DFT results

ZnSnP14 (Pnma) was studied in r²SCAN, where its stiffness coefficient c<sub>11</sub> equals 34.9 GPa, its stiffness coefficient c<sub>12</sub> equals 7.7 GPa, its stiffness coefficient c<sub>13</sub> equals 7.4 GPa, its stiffness coefficient c<sub>22</sub> equals 183 GPa, its stiffness coefficient c<sub>23</sub> equals 18.0 GPa and its stiffness coefficient c<sub>33</sub> equals 45.2 GPa.